DFT results

* 3C-SiC, Au_Si, μ_tot(q = -1) = 2 μB, μ_tot(q = -2) = 1 μB: hybrid DFT (HSE06) (remark: the spin is unsure) mass-weighted displacement ΔQ between the charge states (-1/-2) 0.92 amu^½ Å, largest displacement of an atom between the charge states (-1/-2) 0.05 Å
* monoclinic ZrO2 in P21/c, Ge on Zr's site next to Si on Zr's site, charge -1, spin 1/2, about C1 symmetry, nucleus: O with 3 Zr at 2.12 to 2.19 Å, 2.57 Å from the atom with the most spin: hybrid DFT (HSE06) (remark: this charge is never the stable one) isotropic ¹⁷O hyperfine coupling a -72.8 MHz, axial ¹⁷O hyperfine coupling b (A∥ = a + 2b) -12.8 MHz, quadrupole coupling eQVzz/h of ¹⁷O -0.54 MHz, field-gradient asymmetry η 0.30, net spin on the atom (in its Voronoi cell) 0.093 electrons, net s spin on the atom (in its PAW sphere) 0.009 electrons
* Ti adatom on Cu(110): transition-state theory on PBEsol with r²SCAN+rVV10's prefactor (remark: the same calculation in r2SCAN+rVV10 missed its lab check on barriers; the adatom is metastable, as it's lower once it enters or rearranges the surface; the prefactor is assumed, and may be tenfold off) rate per path of exchange with a surface atom (25 °C) 3.6e+09 s⁻¹, rate per path of exchange with a surface atom (100 °C) 1.4e+10 s⁻¹, rate per path of exchange with a surface atom (250 °C) 6.2e+10 s⁻¹
* clean (-111) face of HfO2 in the monoclinic phase, surface Hf atom (bonded to 6 O, and to Cl of the adsorbate; 0.8 Å below the adsorbate-free surface's top heavy atom; one of 4 alike) beside reacted NbCl5 (split into Cl4Nb (on Hf and O) and Cl (on Hf)), surface coverage 0.76 nm⁻²: HSE06 ΔSCF on r²SCAN+rVV10 geometries (remark: its lab check passed, but had no case like this; other products may be lower; less sure for a transition metal in a compound) core-level Hf 4f7/2 binding-energy shift (relative to the substrate's own line) 0.06 eV